## trigonal SbAs₂TeSe₂ (space group P-3m1)
r2SCAN+D4 results
formation energy per atom: -0.04 eV/atom

## D024 ZrPd₃ (space group P6₃/mmc), (10-10)-oriented surface
r2SCAN results
surface formation energy: 1.92 J/m2

## monoclinic ordered Ba₁.₅Ca₀.₅PbO₄ (space group Pm), (110)-oriented surface
r2SCAN results
surface formation energy: 0.62 J/m2

## rhombohedral ordered Cd₀.₄Zn₀.₆S (space group R3m)
r2SCAN+rVV10 results
volumetric mass density: 4.49 g/cm3
E_hull (compound itself excluded from the hull): 31 meV atom⁻¹
cohesive energy (E_coh): 3.16 eV/atom

## orthorhombic ScNiRu (space group Imma), (211)-oriented surface, no spin
r2SCAN results
WF: 3.94 eV

## clinopyroxene MgGeO₃
r2SCAN results
volumetric mass density: 4.43 g/cm3
E_hull (compound itself excluded from the hull): -3 meV atom⁻¹
cohesive energy (E_coh): 5.15 eV/atom
measured: MgGeO3 (ilmenite, R-3): density 4.97 g/cm³

## chalcopyrite ZnSnP2 (space group I-42d)
HSE06 results
calculated energy band gap: 1.73 eV
measured: band gap 1.66 eV (298 K, direct)

## orthorhombic Sc₄As₃S (space group Cmmm)
r2SCAN+rVV10 results
elongation of the equilibrium morphology: 1.05
flatness of the equilibrium crystal habit: 1
⟨γ⟩_Wulff: 0.869 J/m2
formation energy ΔEf for a 5 nm crystallite: -1.615 eV/atom
sphericity (Wulff construction): 0.81